Computed values

Ge4Si (Cm), neutral Ge vacancy (site 5 of 8), 50-atom cell / optPBE-vdW / calculated gap between filled and empty levels 0.000 eV
Cu4Ni2Pt (R3m) / DFT-r2SCAN (remark: doubtful: it includes the strain energy of another functional's geometry) / energy of formation 0.0 eV per atom
(110) CsCl-type iron monosilicide surface, film thickness 9.7 Å / r2SCAN+rVV10 (remark: doubtful: it includes the strain energy of another functional's geometry) / surface energy 2.2 J/m²
TaNbCAs (P-6m2), Ga substituting for As (next to 6 Nb), 1 in 8 / DFT-r2SCAN / substitution energy 0.7 eV
WV2IrO8 (Imm2), (010) surface, 9.9 Å film / DFT-HSE06 / density of states within about 0.2 eV of the Fermi level 0.071 states/eV per atom / spin polarisation near the Fermi level 100 % / largest spin moment on one atom 1.217 μB
PdTa2C (R-3m), neutral carbon monovacancy, supercell of 28 atoms / r2SCAN+SOC / density of states within about 0.4 eV of the Fermi level 0.548 states/eV per atom
(010) Sc4BBrCl4 surface (C2/m), film thickness 7.1 Å / DFT-HSE06 (remark: doubtful) / electron affinity 2.4 eV
(11-20) Al4CoRh2Ir surface (R-3m), film thickness 8.3 Å / SevenNet-0 (machine-learned potential) / surface energy 1.9 J/m²
AuIrRu2Mg4 (C2/m) / DFT-PBEsol (remark: doubtful: the average over energy may be far from the value at the Fermi level itself, and can even change the other way) / density of states within about 0.4 eV of the Fermi level 1.047 states/eV per atom
PdIr2Y3 (Cmmm), cobalt dopant on an iridium site, with 12.5% cobalt / HISS / density of states within about 0.4 eV of the Fermi level 0.353 states/eV per atom / spin polarisation near the Fermi level 1.55 % / net spin moment of the cell 1.258 μB / largest spin moment on one atom 1.872 μB
Ni4YSb2 (P42/mnm) / r2SCAN+rVV10 / density of states within about 0.4 eV of the Fermi level 0.742 states/eV per atom
ordered ZrS0.4Se1.6 (C2/m), neutral selenium monovacancy (site 4 of 4), supercell size: 30 atoms, reference: pure elements / HSE06+D3(BJ) (remark: doubtful: it includes the strain energy of another functional's geometry) / defect formation energy 3.9 eV
HfPdAu2 (Pmmn), (001) surface, 20.0 Å film / DFT-HSE06 / work function 4.5 eV
Pd8As2P (P-1), neutral palladium monovacancy (11-fold site), supercell of 33 atoms / DFT-r2SCAN / largest shift of a host atom 0.523 Å
Bi4InSe7 (P-3m1), neutral bismuth monovacancy (site 2 of 2), supercell size: 36 atoms, reference: pure elements / r2SCAN+SOC (remark: doubtful: it includes the strain energy of another functional's geometry) / defect formation energy 1.7 eV
L10 IrV (P4/mmm), niobium dopant on an iridium site, 1-in-16 replacement / vdW-DF3-opt1 / density of states within about 0.4 eV of the Fermi level 0.969 states/eV per atom
LaPtPdIn (P-6m2), (11-20) surface, 11.5 Å film / DFT-r2SCAN / mean distance to the nearest neighbour 2.809 Å / distance between the film's outermost nuclei 9.339 Å / shortest distance between two atoms 2.691 Å
(001) Ni8PtCo2 surface (C2/m), film thickness 5.4 Å / DFT-r2SCAN / work function 4.3 eV
(010) α-ruthenium tetraphosphide surface, film thickness 4.7 Å / EV93 / ionization potential 5.0 eV
stannite copper zinc germanium sulfide (I-42m) / GAM / calculated widest gap near the Fermi level 0.915 eV / calculated gap between filled and empty levels 0.915 eV [observed: band gap = 2.25 eV (stannite, 300 K, direct)]
TaHf2Se4Te2 (P3m1), neutral selenium monovacancy (site 2 of 4), supercell of 36 atoms / HSE12s / density of states within about 0.4 eV of the Fermi level 0.341 states/eV per atom
Sn4Pb4Se2TeS5 (Pm) / DFT-r2SCAN (remark: doubtful: it includes the strain energy of another functional's geometry) / energy of formation -0.5 eV per atom
Pt5S4Se3Te3 (P3m1) / rVV10 / density of states within about 0.4 eV of the Fermi level 0.317 states/eV per atom
Zr4NS (I41md) / HISS / density of states within about 0.4 eV of the Fermi level 0.403 states/eV per atom